Calculated properties

[r2SCAN] ZrN in P63/mmc, #194, +1% uniaxial strain along [0001]: density of states N(E) averaged over approximately EF ± 0.2 eV = 0.276 states/eV per atom, strain energy Es = 1.964 meV atom⁻¹, uniaxial stress σ (positive in tension) = 5.048 GPa